Q: What does MACE-MPA-0 (machine-learned potential) give for a neutral S vacancy (2-fold site) in Bi2S3 [P-1] (30-atom cell, Bi-rich)?
A: The defect formation enthalpy ΔHf is 0.56 eV.